When AuBi₂Sb₂ (space group C2/m) is calculated with r2SCAN+rVV10, the N_5d(E_F) of Au in states/(eV·Au atom) is 0.11, the N_6s(E_F) of Bi in states/(eV·Bi atom) is 0.038, the N_6p(E_F) of Bi in states/(eV·Bi atom) is 0.50, the N_5s(E_F) of Sb in states/(eV·Sb atom) is 0.052 and the N_5p(E_F) of Sb in states/(eV·Sb atom) is 0.48.
When In₂Pa₂S₅ (space group Cmce) is calculated with r2SCAN+rVV10, the Fermi-level density of states g(E_F) in the presence of SOC is 0.44 per eV per atom.